With HSE, we obtain for S on O's site next to Sn on Hf's site in monoclinic HfO2 (P21/c) (charge -1, spin 1/2, on the O site with 3 Hf at a mean 2.08 Å, about C1 symmetry, nucleus: O with 3 Hf at 2.07 to 2.12 Å, 5.01 Å from the atom with the most spin) (remark: this charge is never the stable one; the sign means little, as η is near 1) an e²qQ/h for ¹⁷O of 1.34 MHz and an asymmetry parameter of the electric-field-gradient (EFG) tensor of 0.97.